Relaxed structures from a DFT study of an O vacancy near the interface of Al2O3 on Ga-terminated GaAs(001)

They can include metastable forms and reference structures, such as a clean host or a free molecule. Learned potentials proposed many of the starting structures, and made any amorphous part.

A periodic cell (Al56As48Ga56H2O94, charge +2), relaxed in r2SCAN:
256
Lattice="11.3358 0 0 0 11.3358 0 -0.0466 0.1965 31.2178" pbc="T T T"
Ga 8.53 8.639 0.009
Ga 2.65 8.813 0.163
Ga 8.179 2.729 0.333
Ga 0.112 11.179 0.258
Ga 5.251 0.526 0.442
Ga 0.412 5.297 0.461
Ga 5.676 5.47 0.503
Ga 2.822 2.978 0.833
As 9.872 4.153 1.54
As 7.033 7.246 1.482
As 1.426 7.182 1.609
As 9.877 9.919 1.627
As 4.117 10.079 1.656
As 1.314 1.376 1.792
As 6.961 1.413 1.885
As 4.264 4.372 2.064
Ga 8.491 5.756 2.941
Ga 5.606 8.619 3.009
Ga 11.22 2.829 3.141
Ga 11.279 8.503 3.076
Ga 8.468 11.277 3.147
Ga 2.774 0.05 3.216
Ga 2.741 5.861 3.233
Ga 5.688 2.899 3.366
As 9.828 1.431 4.547
As 1.326 4.302 4.513
As 7.142 4.403 4.54
As 9.865 7.098 4.476
As 4.235 7.24 4.536
As 1.335 9.938 4.53
As 7.012 9.925 4.535
As 4.187 1.459 4.626
Ga 5.642 5.772 5.937
Ga 8.448 8.508 5.939
Ga 5.625 0.038 5.995
Ga 2.752 2.909 5.984
Ga 8.47 2.907 5.969
Ga 11.267 5.706 5.955
Ga 2.78 8.588 5.977
Ga 11.279 11.368 5.957
As 4.212 4.339 7.332
As 1.359 7.144 7.35
As 9.862 9.951 7.344
As 1.345 1.46 7.373
As 7.039 1.493 7.363
As 9.871 4.301 7.386
As 7.035 7.14 7.392
As 4.195 9.978 7.395
Ga 8.466 0.057 8.759
Ga 5.604 2.908 8.778
Ga 11.27 2.876 8.799
Ga 2.796 5.745 8.764
Ga 8.442 5.705 8.804
Ga 5.615 8.567 8.807
Ga 11.288 8.563 8.791
Ga 2.774 11.389 8.805
As 1.375 4.311 10.143
As 4.203 1.472 10.182
As 9.857 1.452 10.211
As 7.018 4.301 10.221
As 9.856 7.148 10.183
As 4.183 7.165 10.208
As 1.365 9.972 10.233
As 7.056 9.996 10.174
Ga 8.41 2.838 11.634
Ga 2.753 2.878 11.558
Ga 11.306 5.734 11.551
Ga 5.61 5.764 11.616
Ga 8.452 8.579 11.604
Ga 5.647 11.4 11.595
Ga 2.783 8.562 11.684
Ga 11.289 11.402 11.654
As 4.149 4.306 12.929
As 9.9 4.29 12.92
As 1.375 1.51 13.047
As 1.327 7.104 13.048
As 7.004 7.225 13.029
As 4.262 10.014 13.038
As 9.882 9.951 13.05
As 6.997 1.436 13.102
Ga 8.501 5.742 14.243
Ga 2.887 0.142 14.426
Ga 5.492 2.931 14.394
Ga 11.268 2.955 14.438
Ga 2.743 5.623 14.404
Ga 11.313 8.571 14.501
Ga 8.441 11.296 14.491
Ga 5.595 8.607 14.564
As 7.012 4.411 15.571
As 9.881 1.457 15.803
As 9.832 7.037 15.827
As 4.088 7.069 15.781
As 1.595 9.947 15.784
As 4.106 1.643 15.969
As 1.329 4.301 15.959
As 7.106 9.938 16.084
Ga 8.232 2.864 16.889
Ga 0.221 0.159 16.997
Ga 5.684 5.788 17.059
Ga 5.799 0.38 17.168
Ga 0.139 5.977 17.331
Ga 8.252 8.029 17.38
Ga 2.735 8.339 17.409
Ga 2.362 2.715 17.584
O 6.965 1.777 17.881
O 6.664 7.188 17.948
O 0.962 7.652 17.892
H 5.056 4.776 18.087
O 1.243 1.27 18.2
O 8.692 3.699 18.456
O 11.094 10.432 18.455
O 4.227 8.381 18.591
O 4.74 11.174 18.611
O 9.504 8.006 18.875
Al 11.23 8.724 18.854
O 2.817 3.893 18.974
O 11.239 5.117 18.961
O 2.154 10.046 19.36
Al 7.532 2.434 19.491
Al 5.825 7.641 19.539
Al 1.043 11.372 19.599
Al 10.012 3.891 19.686
Al 3.836 9.739 19.698
Al 5.222 0.728 20.002
O 6.385 3.784 20.1
Al 4.369 4.022 20.074
Al 1.398 4.746 20.101
O 6.922 0.727 20.278
O 9.116 2.327 20.324
O 4.917 6.097 20.26
O 1.804 6.589 20.331
O 0.321 3.216 20.367
O 7.379 6.906 20.378
O 6.108 9.281 20.422
O 4.363 2.182 20.606
Al 8.925 7.68 20.576
O 11.29 8.571 20.66
Al 7.252 5.206 20.793
O 10.89 11.303 20.818
O 9.066 4.919 20.899
O 1.821 0.993 21.045
Al 3.424 6.733 20.998
O 3.795 8.464 21.091
O 4.279 10.97 21.102
O 3.034 4.642 21.239
O 8.733 9.341 21.168
Al 7.337 10.494 21.172
Al 9.741 1.165 21.375
Al 0.538 7.044 21.502
Al 10.389 9.818 21.606
Al 3.422 1.104 21.701
Al 0.892 2.321 21.724
O 0.332 5.257 21.866
O 9.9 7.098 22.124
Al 4.992 9.298 22.137
O 8.558 0.264 22.209
O 6.768 5.229 22.518
Al 9.962 5.258 22.476
O 10.749 1.902 22.651
O 6.424 10.366 22.797
O 2.065 2.905 22.932
O 3.479 6.598 22.882
Al 2.845 4.632 23.018
O 6.012 7.907 22.963
O 1.009 7.661 23.13
O 6.661 2.118 23.18
Al 5.36 6.226 23.205
O 3.956 0.832 23.362
O 8.998 3.903 23.364
O 10.703 9.703 23.361
Al 7.215 3.794 23.454
O 4.548 4.427 23.463
O 3.706 9.383 23.559
Al 7.647 0.466 23.714
Al 10.608 7.64 23.863
Al 2.627 7.916 23.872
Al 7.098 8.971 23.962
Al 9.873 2.549 24.051
O 1.517 0.627 24.175
Al 5.301 1.606 24.164
O 10.514 5.843 24.298
Al 0.397 10.655 24.448
Al 3.094 10.86 24.391
O 8.19 10.305 24.505
Al 1.547 2.397 24.57
O 2.006 4.768 24.633
O 8.777 7.943 24.566
O 8.734 1.515 24.849
O 11.264 3.105 24.943
O 5.297 6.281 24.979
O 1.76 9.681 25.023
O 6.695 4.113 25.116
O 6.41 0.586 25.18
Al 4.889 4.445 25.193
Al 0.302 4.846 25.2
O 4.56 2.65 25.334
Al 9.47 9.573 25.38
O 2.368 7.257 25.636
O 10.956 8.268 25.604
O 6.142 8.973 25.557
O 10.617 10.918 25.777
O 4.002 11.379 25.862
Al 5.933 7.321 26.201
O 2.056 2.252 26.279
Al 9.012 7.333 26.303
Al 1.294 8.521 26.292
Al 5.675 10.56 26.313
Al 7.802 1.28 26.424
Al 3.725 1.712 26.509
Al 2.411 5.624 26.474
O 7.519 6.373 26.533
O 3.951 4.812 26.632
Al 7.303 4.553 26.68
O 0.789 5.076 26.858
O 8.745 9.033 26.95
O 8.037 2.978 27.064
Al 10.562 11.248 27.52
O 6.617 0.295 27.578
O 4.823 7.266 27.575
O 9.003 0.682 27.748
Al 0.899 2.333 27.673
O 9.94 6.989 27.729
O 2.115 9.065 27.782
O 4.866 9.881 27.804
O 6.077 4.58 27.928
O 0.796 0.575 27.977
O 4.372 1.737 28.119
O 10.71 2.952 28.068
Al 4.52 5.601 28.234
Al 3.811 8.559 28.342
O 10.946 9.776 28.41
Al 9.081 2.903 28.51
O 2.737 5.775 28.473
Al 9.474 8.783 28.593
Al 4.881 11.384 28.7
O 1.98 2.993 28.917
Al 1.459 10.407 28.876
O 8.599 4.742 29.006
Al 7.695 0.262 29.157
Al 9.813 6.082 29.182
Al 1.562 4.756 29.282
O 3.068 11.357 29.268
Al 3.165 1.794 29.431
Al 6.838 4.832 29.482
O 8.371 9.969 29.639
O 8.265 1.997 29.84
O 0.015 5.538 29.785
O 5.375 5.815 29.874
O 6.019 0.227 30.042
O 9.281 7.602 30.02
O 3.611 8.428 30.027
H 10.759 0.856 30.315
O 1.206 10.091 30.638
O 3.943 2.087 30.966
O 6.903 4.264 31.115
O 1.859 4.481 31.055

A periodic cell (Al56As48Ga56H2O94, charge +1, net moment 1 μB), relaxed in r2SCAN:
256
Lattice="11.3358 0 0 0 11.3358 0 -0.0466 0.1965 31.2178" pbc="T T T"
O 1.704 4.088 0.156
Ga 2.578 8.793 0.197
Ga 8.109 2.677 0.274
Ga 7.923 9.28 0.303
Ga 0.098 11.198 0.312
Ga 0.204 5.238 0.381
Ga 5.774 5.488 0.357
Ga 5.253 0.426 0.494
Ga 2.828 2.863 1.026
As 7.092 7.18 1.525
As 9.774 4.075 1.553
As 1.328 7.119 1.552
As 4.101 9.993 1.702
As 9.87 9.952 1.691
As 1.305 1.283 1.926
As 6.951 1.387 1.898
As 4.331 4.41 1.969
Ga 8.469 5.694 2.99
Ga 5.617 8.529 3.025
Ga 11.263 8.466 3.077
Ga 11.197 2.814 3.157
Ga 2.735 5.832 3.151
Ga 8.489 11.304 3.206
Ga 5.681 2.917 3.335
Ga 2.787 11.296 3.295
As 1.329 4.297 4.493
As 9.852 7.072 4.493
As 4.195 7.196 4.54
As 7 9.91 4.536
As 4.193 1.459 4.622
As 9.819 1.45 4.614
As 7.12 4.366 4.594
As 1.314 9.876 4.582
Ga 8.432 8.497 5.942
Ga 2.742 2.897 5.976
Ga 8.452 2.901 6.028
Ga 5.609 5.749 5.952
Ga 11.274 5.698 5.955
Ga 2.773 8.548 6.011
Ga 5.625 11.367 5.996
Ga 11.271 11.351 5.98
As 1.34 1.455 7.385
As 7.023 1.473 7.399
As 4.189 4.32 7.355
As 9.872 4.309 7.408
As 1.347 7.121 7.385
As 7.013 7.131 7.398
As 9.845 9.936 7.362
As 4.187 9.974 7.402
Ga 5.588 2.899 8.799
Ga 11.265 2.874 8.811
Ga 2.786 5.731 8.791
Ga 8.432 5.712 8.815
Ga 5.605 8.565 8.816
Ga 11.273 8.557 8.808
Ga 2.769 11.389 8.816
Ga 8.457 11.38 8.782
As 4.188 1.474 10.21
As 9.849 1.452 10.223
As 1.361 4.309 10.168
As 7.007 4.304 10.232
As 4.172 7.167 10.223
As 9.836 7.153 10.207
As 1.354 9.975 10.243
As 7.039 9.992 10.194
Ga 8.401 2.842 11.642
Ga 2.745 2.895 11.587
Ga 11.295 5.742 11.569
Ga 5.604 5.771 11.632
Ga 8.43 8.584 11.629
Ga 5.633 11.399 11.614
Ga 11.283 0.074 11.667
Ga 2.771 8.57 11.697
As 9.884 4.299 12.932
As 4.138 4.333 12.957
As 6.986 1.443 13.112
As 1.367 1.522 13.062
As 1.321 7.113 13.063
As 6.976 7.241 13.057
As 4.248 10.019 13.058
As 9.869 9.963 13.061
Ga 8.482 5.754 14.249
Ga 2.881 0.16 14.44
Ga 5.482 2.941 14.402
Ga 11.266 2.976 14.446
Ga 2.768 5.686 14.451
Ga 11.301 8.583 14.506
Ga 8.429 11.306 14.503
Ga 5.539 8.597 14.613
As 6.98 4.441 15.575
As 9.861 1.488 15.804
As 9.824 7.046 15.825
As 1.568 9.979 15.782
As 3.993 7.17 15.903
As 4.107 1.656 15.985
As 1.337 4.322 15.958
As 7.08 9.956 16.092
Ga 8.22 2.904 16.882
Ga 0.215 0.208 16.982
Ga 5.62 5.812 17.054
Ga 5.811 0.415 17.203
Ga 0.154 6.003 17.322
Ga 8.211 8.033 17.347
Ga 2.365 2.745 17.598
Ga 2.642 8.583 17.652
O 6.98 1.806 17.883
O 6.664 7.166 17.944
O 0.895 7.706 17.904
H 5.042 4.742 18.065
O 1.275 1.267 18.193
O 8.706 3.719 18.444
O 11.146 10.447 18.448
O 4.303 8.425 18.627
O 4.778 11.248 18.668
Al 11.11 8.737 18.822
O 11.249 5.125 18.932
O 9.432 8.039 18.867
O 2.811 3.921 18.985
O 2.295 10.02 19.217
Al 7.546 2.469 19.491
Al 5.825 7.658 19.522
Al 1.107 11.33 19.563
Al 10.028 3.909 19.669
Al 3.996 9.789 19.752
Al 4.39 4.09 20.044
Al 5.215 0.82 20.068
O 6.399 3.82 20.08
Al 1.386 4.788 20.114
O 4.924 6.116 20.205
O 6.922 0.789 20.301
O 9.132 2.35 20.314
O 0.334 3.207 20.348
O 1.864 6.643 20.277
O 7.351 6.95 20.39
O 6.072 9.342 20.416
Al 8.893 7.717 20.584
O -0.03 8.637 20.608
O 4.357 2.265 20.652
Al 7.252 5.24 20.788
O 10.907 11.319 20.805
O 9.063 4.953 20.859
O 1.856 0.937 21.013
Al 3.46 6.747 21.002
O 3.806 8.5 21.145
O 8.73 9.39 21.142
O 3.093 4.701 21.243
Al 7.332 10.54 21.178
O 4.285 11.051 21.16
Al 9.752 1.181 21.362
Al 0.569 7.108 21.421
Al 10.392 9.841 21.61
Al 0.907 2.27 21.676
O 0.338 5.319 21.687
Al 3.408 1.217 21.783
O 9.905 7.154 22.061
O 8.568 0.293 22.206
Al 4.999 9.35 22.2
Al 10.01 5.287 22.403
O 6.771 5.273 22.507
O 10.778 1.902 22.643
O 2.147 2.84 22.824
O 6.446 10.398 22.808
O 3.535 6.598 22.884
Al 2.972 4.562 23.004
O 1.037 7.73 23.037
O 6.019 7.94 22.992
O 6.68 2.18 23.229
O 9.027 3.913 23.313
Al 5.392 6.251 23.272
O 3.986 0.92 23.433
O 10.722 9.738 23.367
Al 7.24 3.862 23.48
O 4.633 4.421 23.579
O 3.708 9.475 23.58
Al 7.646 0.443 23.715
Al 10.634 7.623 23.839
Al 2.658 7.973 23.76
Al 9.865 2.542 24.019
Al 7.112 8.954 24.018
O 10.632 5.841 24.072
Al 5.329 1.705 24.234
O 1.507 0.775 24.27
Al 0.396 10.764 24.439
Al 3.078 10.964 24.441
O 8.217 10.276 24.505
Al 1.551 2.671 24.601
O 2.061 4.53 24.57
O 8.803 7.885 24.617
O 8.757 1.48 24.823
O 11.167 3.173 25.008
O 5.286 6.35 25.031
O 1.742 9.768 25.016
O 6.827 4.286 25.135
O 6.416 0.59 25.178
Al 5.003 4.524 25.354
Al 9.498 9.482 25.355
O 4.698 2.72 25.503
Al 10.923 4.899 25.498
O 2.373 7.271 25.455
O 10.996 8.172 25.629
O 6.099 9.037 25.567
O 10.607 10.866 25.771
O 3.985 11.465 25.921
Al 2.306 5.554 26.014
Al 1.337 8.517 26.209
Al 5.849 7.415 26.278
Al 5.65 10.605 26.323
Al 7.786 1.275 26.381
O 2.054 2.392 26.354
O 9.461 5.313 26.472
Al 8.985 7.216 26.495
Al 3.719 1.802 26.584
Al 7.6 4.686 26.679
O 3.812 4.937 26.655
O 7.351 6.599 26.735
O 0.71 5.368 26.791
O 8.817 9.039 26.942
O 7.981 2.91 27.025
Al 10.565 11.232 27.477
O 6.673 0.258 27.569
O 4.655 7.296 27.572
Al 0.882 2.369 27.73
O 9.075 0.773 27.756
O 6.135 4.61 27.825
O 2.068 9.061 27.75
O 4.837 9.894 27.806
O 0.742 0.624 27.975
O 10.706 3.216 27.993
O 4.345 1.727 28.21
Al 10.311 5.35 28.281
Al 4.6 5.609 28.264
O 9.743 7.12 28.262
Al 9.055 2.731 28.426
Al 3.753 8.593 28.357
O 10.943 9.83 28.468
Al 9.476 8.864 28.566
Al 4.819 11.36 28.735
O 8.699 4.566 28.881
Al 1.413 10.399 28.893
Al 7.668 0.228 29.146
O 1.895 2.872 29.084
O 3.156 5.404 29.163
Al 7 4.891 29.348
O 3.018 11.316 29.279
Al 3.142 1.737 29.53
Al 1.782 4.591 29.643
O 0.157 5.363 29.645
O 8.373 9.891 29.614
O 8.282 1.884 29.843
O 5.75 6.085 29.768
O 3.537 8.487 30.035
O 5.997 11.514 30.042
H 10.781 0.928 30.387
O 1.16 10.104 30.667
O 6.887 4.196 30.955
O 3.9 1.971 31.078

A periodic cell (Al56As48Ga56H2O94), relaxed in r2SCAN:
256
Lattice="11.3358 0 0 0 11.3358 0 -0.0466 0.1965 31.2178" pbc="T T T"
Ga 8.519 8.592 0.017
O 1.711 4.069 0.099
Ga 2.608 8.789 0.174
Ga 8.093 2.698 0.259
Ga 5.706 5.457 0.345
Ga 0.096 11.152 0.27
Ga 5.229 0.454 0.467
Ga 0.305 5.241 0.545
Ga 2.806 2.853 0.978
As 7.015 7.198 1.494
As 9.764 4.098 1.576
As 1.387 7.144 1.621
As 9.853 9.899 1.642
As 4.09 10.018 1.695
As 1.275 1.277 1.898
As 6.938 1.399 1.884
As 4.297 4.383 1.982
Ga 8.445 5.729 2.963
Ga 5.592 8.563 3.015
Ga 11.257 8.479 3.081
Ga 8.447 11.265 3.143
Ga 11.171 2.795 3.153
Ga 2.751 5.823 3.195
Ga 5.671 2.908 3.334
Ga 2.764 11.314 3.277
As 1.314 4.28 4.496
As 9.842 7.075 4.487
As 6.991 9.904 4.535
As 9.796 1.403 4.579
As 4.181 1.455 4.622
As 7.113 4.377 4.571
As 4.212 7.2 4.551
As 1.31 9.884 4.579
Ga 11.261 5.688 5.946
Ga 8.429 8.493 5.94
Ga 2.734 2.892 5.976
Ga 8.446 2.888 5.989
Ga 5.617 5.747 5.955
Ga 2.766 8.546 6.002
Ga 11.26 11.346 5.972
Ga 5.615 11.365 5.99
As 4.187 4.319 7.349
As 1.331 1.448 7.38
As 7.019 1.475 7.383
As 9.862 4.291 7.391
As 1.339 7.116 7.374
As 7.017 7.127 7.401
As 9.841 9.932 7.36
As 4.181 9.968 7.398
Ga 5.587 2.897 8.791
Ga 11.26 2.869 8.804
Ga 2.783 5.73 8.783
Ga 8.434 5.7 8.809
Ga 5.602 8.561 8.812
Ga 11.271 8.551 8.804
Ga 2.764 11.384 8.812
Ga 8.453 11.382 8.772
As 9.847 1.447 10.218
As 4.187 1.469 10.201
As 1.36 4.304 10.157
As 7.006 4.298 10.227
As 9.838 7.143 10.2
As 4.17 7.162 10.218
As 1.353 9.968 10.239
As 7.039 9.99 10.184
Ga 8.402 2.837 11.64
Ga 2.747 2.892 11.579
Ga 11.299 5.737 11.564
Ga 5.606 5.767 11.63
Ga 8.431 8.579 11.621
Ga 5.635 11.394 11.608
Ga 2.772 8.565 11.695
Ga 11.283 11.404 11.664
As 9.888 4.294 12.924
As 4.142 4.327 12.95
As 6.989 1.436 13.105
As 1.372 1.518 13.052
As 1.325 7.105 13.057
As 6.979 7.238 13.051
As 4.254 10.011 13.051
As 9.869 9.955 13.055
Ga 8.488 5.752 14.244
Ga 2.888 0.155 14.433
Ga 5.488 2.936 14.399
Ga 11.273 2.972 14.44
Ga 2.779 5.683 14.452
Ga 11.305 8.575 14.502
Ga 8.428 11.298 14.504
Ga 5.541 8.59 14.619
As 6.989 4.437 15.566
As 9.867 1.482 15.79
As 9.831 7.039 15.821
As 1.579 9.967 15.766
As 1.346 4.314 15.948
As 3.993 7.169 15.907
As 4.118 1.646 15.977
As 7.083 9.951 16.096
Ga 8.238 2.907 16.878
Ga 0.224 0.196 16.961
Ga 5.626 5.809 17.05
Ga 5.824 0.42 17.218
Ga 0.171 5.998 17.32
Ga 8.219 8.021 17.355
Ga 2.375 2.733 17.593
Ga 2.642 8.609 17.684
O 7.003 1.806 17.868
O 6.67 7.158 17.935
O 0.9 7.706 17.89
H 5.053 4.718 18.032
O 1.285 1.252 18.162
O 8.729 3.725 18.428
O 11.162 10.428 18.418
O 4.328 8.446 18.599
O 4.782 11.276 18.674
Al 11.11 8.725 18.818
O 11.267 5.121 18.921
O 9.436 8.027 18.863
O 2.833 3.911 18.961
O 2.316 10.006 19.187
Al 7.551 2.459 19.491
Al 5.831 7.66 19.523
Al 1.114 11.317 19.544
Al 10.042 3.91 19.669
Al 4.028 9.795 19.755
Al 4.407 4.088 20.027
Al 5.21 0.826 20.1
O 6.416 3.823 20.061
Al 1.392 4.784 20.124
O 4.92 6.11 20.163
O 6.924 0.795 20.293
O 9.137 2.354 20.304
O 0.351 3.194 20.324
O 1.869 6.64 20.272
O 7.358 6.951 20.381
O 6.088 9.354 20.389
Al 8.904 7.712 20.597
O -0.019 8.638 20.593
O 4.362 2.276 20.665
O 9.089 4.967 20.843
Al 7.286 5.236 20.779
O 10.893 11.334 20.758
O 1.865 0.903 20.965
Al 3.47 6.737 20.999
O 3.84 8.489 21.118
O 8.745 9.391 21.135
O 3.103 4.699 21.211
Al 7.342 10.542 21.187
O 4.278 11.052 21.163
Al 9.749 1.188 21.364
Al 0.564 7.096 21.418
Al 0.906 2.226 21.643
Al 10.413 9.857 21.598
O 0.341 5.303 21.678
Al 3.38 1.248 21.814
O 9.932 7.143 22.054
O 8.567 0.297 22.204
Al 5.004 9.339 22.215
Al 10.025 5.263 22.439
O 6.807 5.267 22.489
O 10.789 1.898 22.63
O 2.223 2.745 22.735
O 6.452 10.384 22.805
O 3.578 6.587 22.862
Al 3.044 4.478 22.957
O 1.052 7.712 23.02
O 6.041 7.932 22.981
O 6.682 2.13 23.215
O 9.019 3.865 23.249
Al 5.426 6.239 23.262
O 10.772 9.785 23.323
O 4.013 0.872 23.434
Al 7.235 3.821 23.446
O 4.701 4.396 23.529
O 3.706 9.443 23.572
Al 7.675 0.454 23.739
Al 10.657 7.592 23.84
Al 2.671 7.932 23.752
Al 9.88 2.546 24.034
Al 7.14 8.949 24.012
O 10.613 5.812 24.117
O 1.523 0.754 24.239
Al 5.348 1.651 24.245
Al 3.083 10.938 24.441
O 2.156 4.43 24.478
O 8.244 10.277 24.492
Al 0.411 10.749 24.461
Al 1.543 2.661 24.587
O 8.797 7.903 24.573
O 8.75 1.507 24.855
O 11.178 3.169 24.991
O 5.334 6.316 25.02
O 6.817 4.207 25.104
O 1.766 9.764 25.05
O 6.446 0.566 25.208
Al 5.012 4.49 25.333
O 2.361 7.227 25.418
Al 9.501 9.498 25.395
O 4.698 2.691 25.479
O 11.007 8.235 25.549
O 6.117 9.013 25.563
Al 10.663 4.876 25.694
O 10.61 10.881 25.787
Al 2.253 5.474 25.918
O 4.008 11.435 25.916
Al 1.341 8.472 26.199
O 2.066 2.331 26.326
Al 5.878 7.383 26.274
Al 5.655 10.574 26.332
Al 7.795 1.275 26.44
Al 9.013 7.193 26.352
Al 3.725 1.774 26.565
Al 7.667 4.676 26.577
O 3.787 4.914 26.589
O 0.74 5.224 26.697
O 7.403 6.571 26.717
O 8.8 9.009 26.958
O 7.947 2.912 27.133
Al 10.543 11.2 27.515
O 6.577 0.276 27.619
O 4.663 7.272 27.551
Al 0.895 2.285 27.689
O 8.981 0.618 27.758
O 6.108 4.633 27.757
O 9.999 7.078 27.835
O 2.076 9.001 27.754
O 4.84 9.865 27.817
O 0.787 0.529 27.959
O 10.694 2.931 27.992
O 4.325 1.729 28.202
Al 4.497 5.575 28.187
Al 3.764 8.561 28.356
Al 9.074 2.878 28.487
O 10.932 9.786 28.493
Al 9.496 8.733 28.605
Al 4.875 11.37 28.708
Al 1.416 10.352 28.864
O 8.663 4.717 29.023
O 1.865 2.848 29.068
O 3.018 5.426 29.06
Al 7.692 0.214 29.152
Al 9.882 6.059 29.214
Al 6.876 4.859 29.314
O 3.048 11.279 29.288
Al 3.114 1.705 29.501
Al 1.646 4.596 29.551
O 8.348 9.915 29.666
O 8.308 1.934 29.848
O 5.61 6.014 29.762
O 0.064 5.464 29.852
O 3.571 8.431 30.046
O 9.327 7.561 30.11
O 6.005 11.524 30.074
H 10.772 0.889 30.365
O 1.18 10.07 30.661
O 6.814 4.171 30.944
O 3.875 1.971 31.058
